Relaxed structures from a DFT study of these cases:
- an As vacancy with added H near the interface of Al2O3 on In-terminated InAs(001)
- an As vacancy near the interface of Al2O3 on In-terminated InAs(001)

They can include metastable forms and reference structures, such as a clean host or a free molecule. Learned potentials proposed many of the starting structures, and made any amorphous part.

A periodic cell (Al62As39H3In48O104), relaxed in r2SCAN:
256
Lattice="12.2171 0 0 0 12.2171 0 -0.1269 -0.2775 28.9809" pbc="T T T"
O 8.157 8.012 0.022
In 2.674 0.211 0.331
In 11.897 9.196 0.425
In 6.283 8.755 0.477
In 6.18 2.977 0.563
In 8.972 6.13 0.615
In 9.085 12.002 0.658
As 1.358 4.24 1.408
As 4.412 7.348 1.627
As 4.407 1.527 1.848
As 1.434 10.635 1.79
As 10.719 1.408 1.908
As 10.654 7.534 2.03
As 7.38 10.614 1.991
As 7.52 4.582 2.116
In 0.092 5.906 3.213
In 3.001 9.021 3.208
In 2.856 3.079 3.302
In 5.908 -0.009 3.447
In 9.171 3.013 3.408
In 9.062 9.107 3.422
In 5.891 6.085 3.469
In 0.011 12.135 3.459
As 1.498 7.52 4.81
As 1.487 1.502 4.938
As 7.562 1.486 4.888
As 4.39 4.512 4.933
As 10.716 4.546 4.886
As 7.504 7.607 4.919
As 4.435 10.567 4.87
As 10.617 10.633 4.927
In 9.085 -0.036 6.444
In 6.009 3.011 6.414
In 9.108 6.086 6.375
In 12.157 9.042 6.379
In 2.992 12.148 6.437
In 12.147 2.996 6.463
In 2.969 6.093 6.483
In 6.03 9.145 6.453
As 7.523 4.605 7.899
As 1.469 10.584 7.918
As 4.521 1.462 7.973
As 10.603 1.491 7.975
As 1.437 4.552 7.979
As 4.546 7.6 7.992
As 10.591 7.602 7.968
As 7.542 10.678 7.981
In 9.035 3.09 9.414
In 12.17 12.124 9.434
In 2.977 3.022 9.478
In 12.11 6.056 9.504
In 3.053 9.154 9.502
In 9.075 9.172 9.524
In 6.054 -0.02 9.561
In 6.057 6.09 9.563
As 1.509 7.579 10.932
As 1.432 1.485 10.97
As 7.606 1.557 11.003
As 10.583 4.507 11.008
As 10.615 10.719 11.026
As 4.506 4.506 11.05
As 7.549 7.671 11.106
As 4.505 10.706 11.111
In 0.078 9.212 12.397
In 9.529 0.477 12.548
In 11.71 2.557 12.483
In 2.869 5.977 12.541
In 9.203 6.164 12.525
In 2.938 0.053 12.591
In 6.029 2.952 12.571
In 6.052 9.226 12.715
As 1.301 4.212 13.942
As 10.934 7.583 13.88
As 7.773 11.035 13.901
As 7.51 4.653 14.001
As 4.293 7.612 14.086
As 1.212 10.929 14.054
As 4.523 1.494 14.241
H 7.917 7.996 15.129
In 9.232 9.202 15.063
H 10.539 0.428 15.299
In 0.004 5.881 15.449
In 2.804 9.486 15.442
In 3.165 3.318 15.572
In 5.844 6.007 15.593
In 6.268 0.07 15.67
In 8.684 3.466 15.964
In 11.789 11.785 16.179
O 7.413 1.764 16.324
O 11.019 9.779 16.255
O 10.546 5.181 16.402
O 4.558 9.911 16.389
O 4.045 5.058 16.484
O 6.366 7.535 16.934
O 1.458 6.6 16.952
O 1.523 -0.101 17.184
O 2.542 2.566 17.442
O 7.968 4.958 17.415
Al 5.013 8.577 17.399
O 8.526 9.895 17.389
Al 9.463 5.927 17.51
O 9.369 7.659 17.482
O 1.734 9.425 17.47
Al 3.038 5.949 17.649
O 11.738 1.304 17.768
O 9.516 2.943 17.791
Al 7.69 8.351 17.814
Al 10.429 9.152 17.78
O 6.193 0.042 17.961
Al 1.235 1.447 17.996
Al 7.388 1.376 18.039
Al 1.078 7.934 18.072
O 3.88 7.456 18.203
Al 2.016 10.919 18.365
O 6.065 9.475 18.535
O 8.817 0.582 18.642
O 11.681 8.253 18.734
Al 8.787 11.08 18.671
O 10.533 10.687 18.767
Al 10.537 1.969 18.871
Al 8.463 3.881 18.878
O 3.604 11.128 18.914
Al 5.293 11.074 18.903
O 7.016 2.805 19.002
O 2.548 4.844 19.009
Al 2.95 3.115 19.11
O 9.505 5.493 19.299
O 7.563 7.563 19.448
O 5.536 5.058 19.479
O 1.788 7.384 19.563
O 1.72 1.942 19.693
O 11.732 3.28 19.717
O 0.915 11.407 19.801
Al 6.228 6.487 20.039
O 8.132 10.153 19.999
O 4.333 2.576 20.105
Al 5.868 3.51 20.147
Al 11.34 11.412 20.128
O 12.067 5.917 20.221
Al 3.456 7.784 20.158
O 9.389 3.165 20.306
Al 6.616 9.105 20.337
O 10.791 0.868 20.389
Al 10.78 4.646 20.373
Al 1.657 5.676 20.403
O 5.23 7.868 20.447
Al 11.593 7.64 20.46
Al 8.906 6.585 20.738
O 5.648 10.678 20.715
O 9.865 8.054 20.869
Al 0.605 2.674 21.016
O 3.004 9.283 21.113
Al 1.684 -0.16 21.326
O 7.352 6.051 21.339
O 3.092 6.406 21.306
O 3.43 -0.057 21.539
Al 10.006 2.044 21.526
O 1.489 4.182 21.53
Al 9.006 9.662 21.476
O 10.666 10.463 21.479
Al 4.283 1.53 21.622
O 6.012 0.989 21.69
O 6.72 3.518 21.693
O 9.993 5.481 21.758
Al 4.145 10.471 21.846
O 0.25 8.137 21.875
O 7.4 8.769 22.014
O 1.046 1.261 22.085
Al 1.669 9.187 22.335
O 0.9 10.823 22.333
Al 6.67 11.645 22.307
O 11.367 2.763 22.374
O 8.373 11.115 22.424
O 8.787 1.621 22.663
Al 7.049 2.092 22.704
Al 7.018 5.115 22.785
Al 3.956 6.379 22.825
O 3.857 2.582 22.908
O 5.203 5.117 22.957
Al 11.497 10.748 23.029
O 5.396 10.802 23.126
O 4.798 7.845 23.195
Al 1.331 4.573 23.289
O -0.04 5.624 23.435
Al 6.5 8.123 23.444
O 10.914 0.181 23.486
O 8.461 4.392 23.548
Al 10.258 5.23 23.539
O 3.055 10.306 23.502
Al 0.049 1.568 23.551
Al 9.006 0.064 23.673
Al -0.048 7.487 23.714
O 1.749 8.178 23.759
O 7.133 0.431 23.891
Al 4.743 3.679 23.881
O 2.738 5.534 23.934
O 7.157 6.572 24.042
O 11.514 9.367 24.094
O 6.316 2.799 24.218
O 0.989 3.113 24.225
O 10.317 6.896 24.22
Al 4.273 11.253 24.369
O 4.483 0.622 25.031
Al 2.679 9.139 24.951
O 6.563 9.069 25.006
Al 8.353 3.618 25.132
O 9.009 11.225 25.138
O 0.753 0.85 25.174
O 10.108 4.141 25.233
Al 6.47 1.226 25.383
O 4.465 4.522 25.498
Al 3.315 5.922 25.618
O 0.252 7.525 25.619
Al 7.482 10.464 25.618
O 3.543 7.71 25.713
O 4.203 10.123 25.729
Al 1.308 2.453 25.831
Al 7.277 6.369 25.822
Al 11.988 9.308 25.825
O 8.173 1.986 25.875
O 1.461 10.124 25.904
Al 10.44 6.969 25.963
O 7.235 4.584 26.17
Al 5.161 8.411 26.181
O 6.423 11.731 26.294
O 11.442 10.934 26.407
Al 0.741 11.758 26.379
O 8.738 7.029 26.527
Al 4.062 1.361 26.586
O 2.786 2.435 26.65
O 5.842 6.876 26.637
O 5.612 2.214 26.722
Al 5.615 4.019 26.736
Al 10.918 4.05 26.785
O 10.592 8.564 26.78
Al 9.774 10.899 26.885
O 0.186 3.131 26.973
O 2.235 5.671 27.007
O 11.363 5.749 27.006
Al 0.719 6.64 27.109
O 8.234 9.898 27.073
Al 5.041 10.956 27.093
Al 8.752 1.751 27.557
O 3.969 -0.043 27.707
O 9.534 0.197 27.715
Al 9.002 8.482 27.72
O 5.383 9.381 27.743
O 10.053 2.908 27.838
O 0.981 0.384 27.951
H 9.177 5.028 28.148
O 5 4.249 28.373
O 0.858 7.755 28.387
O 10.03 9.962 28.734
O 7.596 1.548 28.844
In 11.91 2.039 28.756
In 3.156 5.174 28.952

A periodic cell (Al62As39H3In48O104, charge -1, net moment 1 μB), relaxed in r2SCAN:
256
Lattice="12.2171 0 0 0 12.2171 0 -0.1269 -0.2775 28.9809" pbc="T T T"
In 3.286 5.434 0.046
In 2.652 0.139 0.323
In 11.833 9.024 0.432
In 6.252 8.77 0.491
In 6.137 2.97 0.64
In 8.903 6.159 0.566
In 9.142 11.862 0.623
As 1.335 4.212 1.444
As 4.405 7.337 1.655
As 1.369 10.561 1.753
As 10.662 1.367 1.891
As 4.351 1.484 1.859
As 7.344 10.61 1.996
As 7.51 4.595 2.127
As 10.563 7.458 2.091
In 0.026 5.838 3.235
In 2.931 8.982 3.206
In 2.804 3.02 3.327
In 9.121 2.966 3.401
In 8.996 9.075 3.439
In 12.186 12.086 3.42
In 5.869 6.067 3.496
In 5.838 12.166 3.454
As 1.44 7.469 4.812
As 1.421 1.444 4.938
As 7.507 1.435 4.877
As 4.351 4.472 4.929
As 10.665 4.476 4.913
As 4.376 10.513 4.882
As 10.575 10.598 4.913
As 7.463 7.574 4.962
In 5.959 2.954 6.405
In 9.065 6.032 6.401
In 12.103 9 6.375
In 2.918 12.093 6.437
In 9.027 12.122 6.434
In 12.095 2.929 6.484
In 2.904 6.03 6.482
In 5.976 9.104 6.479
As 7.509 4.493 7.898
As 1.376 10.562 7.934
As 4.453 1.411 7.952
As 10.544 1.413 7.979
As 1.382 4.484 7.999
As 4.483 7.539 7.981
As 10.547 7.571 7.981
As 7.511 10.623 8.006
In 5.983 -0.067 9.533
In 2.917 2.936 9.501
In 9.008 2.981 9.462
In 6.014 5.99 9.498
In 12.03 5.987 9.509
In 2.984 9.116 9.463
In 12.076 12.085 9.495
In 9.062 9.14 9.581
As 1.436 7.551 10.881
As 1.331 1.442 11.025
As 7.481 1.509 11.021
As 4.47 4.446 11.012
As 10.522 4.436 11.041
As 7.546 7.509 11.03
As 4.452 10.639 11.065
As 10.536 10.74 11.164
In 2.881 5.992 12.438
In -0.007 9.1 12.416
In 6.002 9.037 12.53
In 2.903 0.003 12.558
In 6.006 3 12.639
In 9.034 5.962 12.61
In 9.052 0.243 12.749
In 11.86 2.769 12.683
As 10.882 7.4 13.847
As 1.389 4.4 13.969
As 4.375 7.5 13.961
As 7.582 10.605 13.964
As 1.423 10.612 14.051
As 4.444 1.424 14.169
As 7.564 4.434 14.255
In 8.964 2.182 15.116
In 9.381 9.094 15.135
In 3.164 3.296 15.512
H 10.758 0.358 15.642
In 0.067 5.949 15.593
In 5.801 5.938 15.595
In 2.919 9.111 15.601
In 5.863 11.858 15.566
H 8.404 7.661 15.682
O 7.26 1.228 15.86
In 12.105 11.522 15.976
O 4.702 10.105 16.195
O 11.24 9.622 16.287
O 4.033 5.006 16.479
O 6.478 7.536 16.81
O 11.192 5.067 17.008
O 1.484 6.801 16.999
Al 5.262 8.731 17.178
O 1.43 0.068 17.339
O 9.011 2.517 17.267
O 3.874 7.69 17.286
O 8.633 9.69 17.282
O 2.402 2.669 17.363
Al 8.075 7.945 17.51
Al 7.302 1.346 17.616
Al 3.104 6.103 17.56
O 1.836 9.644 17.583
O 8.296 5.258 17.682
O 9.849 7.588 17.66
O 5.913 0.192 17.753
Al 9.936 5.853 17.829
O 11.539 1.687 17.895
Al 10.717 9.127 17.878
Al 1.005 1.668 17.981
Al 1.336 8.1 18.21
O 8.614 0.4 18.414
Al 8.316 3.692 18.398
O 6.756 2.815 18.546
O 5.976 9.653 18.461
Al 8.816 10.916 18.509
Al 1.996 11.12 18.526
Al 9.997 1.653 18.689
O 10.585 10.72 18.74
Al 5.291 11.221 18.812
Al 2.937 3.226 18.97
O 2.622 4.965 18.968
O 12.002 8.473 18.992
O 7.587 7.67 19.238
O 5.522 5.207 19.268
O 3.598 11.185 19.258
O 2.354 7.451 19.478
O 1.631 2.192 19.63
O 9.952 5.765 19.59
O 9.194 2.934 19.784
Al 5.819 3.601 19.837
Al 6.356 6.558 19.854
O 8.23 10.125 19.905
O 0.865 11.587 19.908
O 4.275 2.7 20.021
Al 6.705 9.171 20.109
Al 11.265 11.49 20.176
O 10.589 0.879 20.344
O 5.284 7.935 20.292
O 0.194 6.196 20.44
Al 1.949 5.795 20.454
O 11.51 3.374 20.565
Al 11.123 5.028 20.636
Al 3.582 7.976 20.643
O 5.811 10.939 20.554
Al 11.694 7.879 20.661
Al 9.073 6.57 20.926
O 9.934 8.095 21.05
Al 0.85 2.854 21.055
O 7.418 6.116 21.228
Al 4.131 10.931 21.247
O 3.05 9.508 21.336
Al 10.063 2.334 21.381
O 6.606 3.665 21.395
Al 8.982 9.716 21.448
Al 1.525 0.049 21.458
O 3.269 0.285 21.514
O 3.185 6.507 21.537
O 10.658 10.485 21.523
Al 4.279 1.796 21.648
O 1.729 4.286 21.569
O 5.957 1.173 21.806
O 7.39 8.802 21.879
O 10.066 5.436 22.002
O 0.387 8.342 22.035
O 0.806 1.482 22.138
O 8.286 11.159 22.296
Al 6.567 11.751 22.294
O 8.693 1.61 22.406
O 0.835 11.003 22.414
Al 7.123 2.452 22.565
Al 1.758 9.452 22.647
Al 7.007 5.173 22.663
O 5.061 10.962 22.829
O 3.678 2.82 22.904
O 10.933 2.993 23.006
Al 4.06 6.396 23.034
O 5.279 5.115 23.086
Al 11.456 10.784 23.107
O 4.908 7.86 23.243
Al 6.613 8.16 23.349
O 10.861 0.239 23.438
O 8.05 3.965 23.417
Al 1.653 4.542 23.388
O 0.272 5.606 23.448
Al 8.981 0.134 23.459
Al 10.746 4.994 23.621
Al 12.043 1.704 23.677
Al 0.164 7.476 23.841
O 7.349 6.585 23.885
O 1.894 8.178 23.858
O 2.686 10.47 23.887
O 7.077 0.08 24.016
Al 4.734 3.667 23.975
O 6.139 2.57 24.14
O 2.918 5.581 24.135
O 11.613 9.439 24.23
O 1.074 3.141 24.3
O 10.616 6.769 24.283
Al 4.156 11.252 24.28
O 6.643 9.163 24.853
O 9.109 11.326 24.95
O 4.455 0.569 25.055
Al 8.32 3.57 25.095
O 10 4.242 25.239
Al 2.592 9.184 25.197
O 0.574 0.893 25.273
Al 6.386 1.159 25.326
Al 7.481 10.666 25.37
O 4.473 4.397 25.606
Al 7.28 6.327 25.671
O 0.468 7.592 25.74
O 4.334 10.134 25.671
O 8.13 1.962 25.836
Al 3.603 6.007 25.819
Al 1.296 2.442 25.899
O 3.507 7.813 25.9
Al 10.411 6.893 26.001
Al 5.198 8.479 26.016
Al 11.994 9.281 25.98
O 7.22 4.561 26.119
O 5.681 6.78 26.211
O 1.434 10.135 26.238
O 8.686 7.061 26.415
O 6.487 11.768 26.392
O 11.386 10.899 26.533
Al 0.663 11.782 26.483
Al 4.057 1.274 26.63
Al 9.695 11.11 26.605
O 5.599 2.139 26.742
O 2.735 2.285 26.769
Al 5.652 3.912 26.787
Al 10.868 4.05 26.794
O 8.357 9.95 26.814
O 10.674 8.409 26.92
O 0.15 3.154 27
O 11.425 5.712 26.965
O 2.374 5.665 27.096
Al 5.123 10.917 27.085
Al 0.806 6.586 27.162
Al 8.669 1.76 27.551
O 3.985 -0.149 27.739
O 9.462 0.203 27.703
Al 8.993 8.571 27.675
O 5.502 9.306 27.657
O 9.997 2.899 27.808
O 0.908 0.401 28.046
H 9.211 5.082 28.103
O 5.043 4.248 28.411
O 0.871 7.501 28.603
In 11.881 2.074 28.796
O 7.927 7.707 28.846
O 7.55 1.624 28.856
O 9.905 9.764 28.898

A periodic cell (Al62As39H3In48O104, charge -1, net moment 1 μB), relaxed in r2SCAN:
256
Lattice="12.2171 0 0 0 12.2171 0 -0.1269 -0.2775 28.9809" pbc="T T T"
In 3.294 5.441 0.06
In 2.664 0.155 0.33
In 11.839 9.055 0.432
In 6.272 8.765 0.481
In 6.147 2.97 0.628
In 8.915 6.167 0.558
In 9.127 11.885 0.616
As 1.338 4.211 1.439
As 4.418 7.346 1.654
As 1.381 10.575 1.756
As 10.665 1.373 1.889
As 4.365 1.492 1.863
As 7.352 10.609 1.998
As 7.518 4.597 2.118
As 10.577 7.466 2.08
In 0.036 5.846 3.229
In 2.943 8.99 3.205
In 2.811 3.026 3.325
In 9.13 2.978 3.4
In 9.007 9.078 3.433
In 12.191 12.095 3.42
In 5.877 6.065 3.492
In 5.852 12.169 3.455
As 1.45 7.476 4.808
As 7.52 1.441 4.875
As 1.428 1.45 4.937
As 4.359 4.476 4.929
As 10.675 4.487 4.911
As 4.385 10.52 4.883
As 10.584 10.601 4.911
As 7.472 7.577 4.956
In 5.969 2.959 6.403
In 9.073 6.039 6.399
In 12.113 9.005 6.372
In 2.926 12.1 6.436
In 9.037 12.127 6.432
In 12.102 2.937 6.482
In 2.913 6.036 6.48
In 5.986 9.107 6.475
As 4.463 1.416 7.95
As 7.517 4.499 7.896
As 1.385 10.567 7.933
As 10.553 1.419 7.976
As 1.39 4.491 7.997
As 4.492 7.544 7.978
As 10.556 7.579 7.979
As 7.521 10.627 8.003
In 5.992 -0.063 9.531
In 2.926 2.942 9.497
In 9.016 2.986 9.459
In 6.022 5.996 9.495
In 12.039 5.994 9.506
In 2.993 9.121 9.46
In 12.083 12.09 9.493
In 9.071 9.146 9.58
As 1.444 7.557 10.88
As 1.342 1.447 11.019
As 7.49 1.513 11.02
As 10.531 4.442 11.037
As 4.478 4.452 11.009
As 7.554 7.515 11.028
As 4.461 10.643 11.063
As 10.543 10.747 11.164
In 2.89 5.999 12.437
In -0.002 9.103 12.416
In 6.012 9.043 12.531
In 2.908 0.005 12.552
In 6.011 3.003 12.634
In 9.039 5.964 12.605
In 11.869 2.771 12.675
In 9.062 0.252 12.752
As 10.884 7.403 13.845
As 1.394 4.406 13.963
As 4.385 7.506 13.962
As 1.431 10.613 14.05
As 7.588 10.613 13.967
As 4.447 1.426 14.163
As 7.568 4.438 14.251
In 8.957 2.182 15.114
In 9.381 9.092 15.136
In 3.169 3.3 15.502
H 10.763 0.355 15.636
In 5.81 5.941 15.596
In 0.069 5.951 15.589
In 2.925 9.112 15.604
In 5.859 11.86 15.566
H 8.397 7.664 15.68
O 7.251 1.233 15.86
In 12.107 11.517 15.973
O 4.707 10.105 16.201
O 11.24 9.62 16.287
O 4.037 5.01 16.471
O 6.481 7.532 16.825
O 11.199 5.061 17.003
O 1.486 6.807 16.994
Al 5.267 8.731 17.185
O 1.43 0.067 17.338
O 9.006 2.519 17.262
O 3.877 7.693 17.287
O 8.646 9.682 17.294
O 2.403 2.673 17.351
Al 3.105 6.106 17.55
Al 8.08 7.936 17.519
Al 7.294 1.348 17.616
O 1.837 9.646 17.582
O 8.297 5.259 17.671
O 9.855 7.58 17.652
O 5.907 0.194 17.755
Al 9.94 5.846 17.821
O 11.536 1.688 17.886
Al 10.709 9.129 17.877
Al 1.003 1.671 17.964
Al 1.333 8.103 18.208
O 8.61 0.401 18.409
Al 8.308 3.695 18.392
O 6.749 2.818 18.544
O 5.985 9.656 18.465
Al 8.817 10.918 18.514
Al 1.995 11.122 18.529
Al 9.994 1.655 18.68
O 10.585 10.724 18.742
Al 5.291 11.221 18.816
Al 2.935 3.229 18.962
O 2.623 4.97 18.956
O 12 8.478 18.992
O 5.524 5.211 19.267
O 7.6 7.665 19.252
O 3.598 11.184 19.263
O 2.35 7.458 19.479
O 1.628 2.189 19.61
O 9.946 5.766 19.582
O 9.183 2.934 19.777
Al 5.815 3.606 19.84
Al 6.354 6.561 19.863
O 8.232 10.13 19.912
O 0.865 11.582 19.914
O 4.267 2.708 20.026
Al 6.707 9.177 20.119
Al 11.265 11.495 20.175
O 10.585 0.883 20.338
O 5.283 7.941 20.288
Al 1.947 5.8 20.441
O 0.191 6.201 20.435
O 11.499 3.381 20.544
Al 11.117 5.035 20.633
Al 3.581 7.979 20.644
O 5.812 10.944 20.557
Al 11.698 7.885 20.664
Al 9.063 6.583 20.91
Al 0.834 2.845 21.025
O 9.938 8.101 21.05
O 7.413 6.125 21.239
O 3.053 9.51 21.344
Al 4.135 10.934 21.255
Al 10.054 2.34 21.37
O 6.6 3.674 21.396
Al 1.528 0.043 21.462
O 3.27 0.289 21.521
O 1.721 4.274 21.537
O 3.178 6.508 21.534
Al 8.984 9.721 21.455
O 10.665 10.488 21.527
Al 4.272 1.807 21.657
O 5.95 1.183 21.812
O 7.393 8.808 21.885
O 10.057 5.444 21.994
O 0.399 8.335 22.041
O 0.801 1.482 22.119
O 8.289 11.166 22.3
Al 6.571 11.764 22.298
O 8.688 1.618 22.401
O 0.846 11.001 22.431
Al 7.119 2.464 22.565
Al 7.009 5.194 22.681
Al 1.767 9.448 22.663
O 5.07 10.968 22.834
O 3.668 2.837 22.915
O 10.928 2.993 22.984
Al 4.053 6.405 23.033
O 5.275 5.13 23.084
Al 11.462 10.787 23.113
O 4.91 7.865 23.224
Al 1.633 4.515 23.347
O 10.863 0.244 23.434
O 8.051 3.975 23.416
O 0.265 5.597 23.421
Al 6.612 8.175 23.361
Al 8.982 0.146 23.461
Al 10.738 4.996 23.611
Al 12.041 1.705 23.659
Al 0.165 7.465 23.829
O 7.35 6.601 23.908
O 1.899 8.169 23.88
O 2.708 10.456 23.893
O 7.085 0.103 24.015
Al 4.731 3.692 23.977
O 6.13 2.591 24.14
O 2.884 5.558 24.101
O 11.624 9.435 24.231
O 1.051 3.134 24.282
O 10.624 6.768 24.278
Al 4.173 11.245 24.291
O 6.644 9.198 24.848
O 9.118 11.346 24.956
O 4.464 0.567 25.061
Al 8.325 3.581 25.094
O 10.01 4.236 25.229
Al 2.641 9.17 25.203
O 0.601 0.878 25.253
Al 6.391 1.18 25.325
Al 7.494 10.684 25.378
O 4.489 4.478 25.605
Al 7.348 6.361 25.704
O 0.443 7.558 25.745
O 4.333 10.122 25.691
O 8.13 1.973 25.832
Al 3.455 5.964 25.789
Al 1.288 2.437 25.879
O 3.568 7.758 25.875
Al 10.477 6.92 26.003
Al 12.022 9.286 25.977
O 7.241 4.58 26.118
Al 5.247 8.479 26.075
O 1.461 10.112 26.241
O 5.859 6.88 26.381
O 8.765 7.077 26.43
O 6.493 11.787 26.394
O 11.412 10.911 26.513
Al 0.695 11.778 26.471
Al 4.06 1.31 26.618
Al 9.72 11.115 26.606
O 5.597 2.186 26.725
O 2.749 2.342 26.718
Al 5.664 3.969 26.788
Al 10.86 4.046 26.791
O 8.377 9.956 26.81
O 10.719 8.434 26.946
O 0.134 3.133 26.982
O 11.414 5.704 26.997
O 2.312 5.64 27.106
Al 5.119 10.952 27.089
Al 0.774 6.583 27.2
Al 8.67 1.761 27.545
O 3.98 -0.107 27.73
O 9.485 0.216 27.696
Al 9.022 8.581 27.675
O 5.491 9.36 27.697
O 9.986 2.909 27.814
O 0.937 0.411 28.028
H 9.17 5.068 28.097
O 5.042 4.259 28.416
O 0.88 7.52 28.619
O 7.547 1.597 28.847
In 11.874 2.063 28.784
O 7.964 7.731 28.859
O 9.92 9.8 28.891
